{"formula": "hexagonal Hf4ZnC2Bi", "sg": "P-6m2", "xc": "r2SCAN", "resistivity × MFP, worst axis [×10⁻¹⁶ Ω m²]": 40.6}
{"formula": "monoclinic K3ScSb2Se6", "sg": "C2/m", "xc": "r2SCAN+rVV10 shifted to the HSE06 gap", "static refractive index n(0)": 2.97, "electronic part of the relative permittivity (εel)": 8.84, "index of refraction n for 589 nm light": 3.91, "long-wavelength Δn": 0.489, "birefringence (λ = 589 nm)": 1.332, "direct absorption onset at α = 1 μm⁻¹ [eV]": 2.24}
{"formula": "orthorhombic SrLaAgTe3", "sg": "Cmcm", "xc": "r2SCAN+rVV10", "linear pressure coefficient of Eg [meV/GPa]": -37.7, "calculated slope of Eg versus the natural logarithm of volume [eV]": 1.43, "calculated rate of change of the minimum vertical gap with the natural logarithm of volume [eV]": 0.95, "incompressibility K [GPa]": 37.9}
{"formula": "AuSn2", "sg": "Pbca", "xc": "r2SCAN", "mean Bader effective charge QB of Au [e]": -0.91, "mean Bader effective charge QB of Sn [e]": 0.46}